Simulation summary

W3MoO12 (space group #75) | LDA | computed largest energy gap near the Fermi level 0.344 eV | computed HOMO-LUMO gap 0.344 eV
LiAuS (space group #70) | SCAN | computed largest energy gap near the Fermi level 1.727 eV | computed HOMO-LUMO gap 1.727 eV
Li2NbAsO6 (space group #146), molybdenum at the niobium position, 1/4 substitution | HSE06@PBE | computed largest energy gap near the Fermi level 2.906 eV | computed HOMO-LUMO gap 1.577 eV | maximum spin magnetic moment on a single atom 0.626 μ_B
wurtzite CdS (space group #186), neutral sulfur vacancy defect, 36 atoms/cell | HSE06@PBE | computed largest energy gap near the Fermi level 2.715 eV | computed HOMO-LUMO gap 2.715 eV; vs experimental value: undoped CdS (P63mc): band gap 2.5 eV (298 K)
Li2HfO3 (space group #12), niobium at the hafnium position, 25% Nb substitution | HSE06 | computed largest energy gap near the Fermi level 3.456 eV | computed HOMO-LUMO gap 1.606 eV
ScGe2SbTe5 (space group #156), neutral tellurium vacancy defect (next to 3 Sb), 36 atoms/cell | PBE | computed largest energy gap near the Fermi level 0.279 eV | computed HOMO-LUMO gap 0.000 eV
3C-SiC (space group F-43m), In substituting for Si, 1 in 16 | HSE06+D3(BJ) | computed largest energy gap near the Fermi level 1.915 eV | computed HOMO-LUMO gap 0.000 eV | maximum spin magnetic moment on a single atom 0.077 μ_B; vs experimental value: undoped SiC (3C, zincblende, F-43m): band gap 2.4 eV (298 K)
GaAl5P6 (space group Cm), neutral Al vacancy (site 3 of 5), 36-atom cell | HSE06 | computed largest energy gap near the Fermi level 1.022 eV | computed HOMO-LUMO gap 0.718 eV | net spin magnetisation per cell 3 μ_B | maximum spin magnetic moment on a single atom 0.300 μ_B